With PBE, we obtain for trigonal CdSiAs₂ (P3m1) a density of states within about 0.2 eV of the Fermi level of 0.371 states/eV per atom and a mean Fermi velocity of 3.836 10⁵ m/s. With r2SCAN, we obtain for calcite-type ZnCO₃ (ε_biax = +1.6% in the (0001) plane, all other strains zero) a hole mass (harmonic mean over directions) of 1.718 m_e, an energy relative to the unstrained cell of 5.502 meV/atom and a mean in-plane stress, positive in tension of 5.676 GPa. Calculations on a sheet of Cu2WS2Se2 (+0.8% biaxial strain in its plane) with PBE yield a theoretical band gap of 1.4 eV. With rigid-ion Morse (force field), we obtain for orthorhombic SnZrO₄ (Cmmm) ((010) in-plane biaxial strain of -1%) an energy relative to the unstrained cell of 4.790 meV/atom and a mean in-plane stress, positive in tension of -6.323 GPa. With r2SCAN, we obtain for cubic In₂Ge₂O₇ (Fd3̄m) (pressure: 6 GPa) an electron effective mass of 0.23 electron masses. Calculations on hexagonal SnNaP (P6₃mc) with HSE06 yield a theoretical smallest direct gap of 1.970 eV. With PBE, we obtain for rhombohedral Cd₄ZnAuLi₂ (R3m) a density of 8.147 g/cm³, a mean distance to the nearest neighbour of 2.830 Å, a lattice constant a of 4.685 Å, a lattice constant c of 23.35 Å and a mean distance from the Zn site to its 14 nearest neighbours of 3.088 Å. Calculations on tetragonal Fe₃Co (P4/mmm) with PBEsol yield a volume of 11 Å³ per atom.